DFT results

We ran r2SCAN+rVV10 on the etch step (*N)2(*NH)SiBr + HF(g) → (*N)2SiBrF···*NH2 (HF adding across the Si-N back bond (to *NH)) on NH2/NH-terminated β-Si3N4(0001) (6.0 NH2/nm², 6.0 NH/nm²) (simulation cell of 1.50 nm²) and found that its Si-F distance at the transition state (a bond that the reaction forms) is 2.29 Å, its N-H distance at the transition state (a bond that the reaction forms) is 1.06 Å, its F-H distance at the transition state (a bond that the reaction breaks) is 1.47 Å and its lower bound on the transition state's imaginary frequency is 306 cm-1.